When SrAg2Se2 (I4/mmm) is calculated with r²SCAN, the hole effective mass in the ab plane is 1.2 m0 and the c-axis hole effective mass is 0.81 m0.

We ran r2SCAN+rVV10 on Ba2CdS2I2 (I4/mmm) and found that its hole effective mass in the ab plane is 0.24 m0.

When C20H40CuN6O8 (P-1) is calculated with r2SCAN+rVV10, the m*h,b is 4.9 m0 and the effective hole mass mh along the reciprocal axis a* is 25 m0.

We ran r2SCAN+rVV10 on K2NaBP2 (C2/m) and found that its m*h,b is 0.76 m0, its hole effective mass mh* at 12° from the (100) normal is 4.3 m0 and its mh* (12° from c) is 12 m0.

We ran r2SCAN+rVV10 on Ba3InP3 (Pnma) and found that its m*h,b is 0.53 m0, its c-axis hole effective mass is 1.7 m0 and its hole effective mass along [100] is 4.9 m0.

When Rb3CuCd2F9 (C2/m) is calculated with r²SCAN, the m*h,b is 1.6 m0 and the effective mass of holes in a direction inclined at 19° to [10−1] is 3.9 m0.

We ran r²SCAN on Ag3BiF6 (P21/c) and found that its hole effective mass along [100] is 1.2 m0, its m*h,b is 1.4 m0 and its effective hole mass along the ab-plane normal is 26 m0.

When C4H6N8O4 (Fdd2) is calculated with r2SCAN+rVV10, the c-axis hole effective mass is 1.6 m0.